First-principles data

| compound | space group | theory | remark | energy of formation [eV/atom] |
|---|---|---|---|---|
| trigonal ZrNbCGe | No. 164 | DFT-r2SCAN | - | -0.77 |
| tetragonal Sc5IrNi4 | No. 123 | DFT-HSE06 | doubtful: it includes the strain energy of another functional's geometry | -0.65 |